DFT results

When a (100) slab of rubidium trisulfide (Cmc21) (7.6 Å thick layer) is calculated with PBE+D3(BJ), the E_vac − E_VBM is 4.0 eV. When a (010) slab of rubidium calcium hafnium selenide Rb2CaHfSe4 (C2/m) (4.0 Å thick layer) is calculated with DFT-PBEsol, the E_vac − E_VBM is 5.1 eV. When a (11-20) slab of mercury zinc oxide HgZnO2 (P3m1) (5.0 Å thick layer) is calculated with DFT-PBEsol, the E_vac − E_VBM is 6.1 eV. We ran DFT-PBE on a (11-20) slab of AlBAs2 (R3m) (3.7 Å thick layer) and found that its E_vac − E_VBM is 5.5 eV. When a (100) slab of GaAl4P3As2 (Imm2) (5.9 Å thick layer) is calculated with revPBE, the E_vac − E_VBM is 5.4 eV. When a (11-20) slab of Cd3SSeTe (P3m1) (4.3 Å thick layer) is calculated with DFT-PBEsol, the E_vac − E_VBM is 5.7 eV. We ran DFT-PBEsol on the (010) surface of AlBN2 (Pmc21) (5.0 Å film) and found that its E_vac − E_VBM is 6.1 eV. We ran DFT-PBE on a (11-20) slab of potassium zinc phosphide K4ZnP2 (R-3m) (11.3 Å thick layer) and found that its E_vac − E_VBM is 2.7 eV.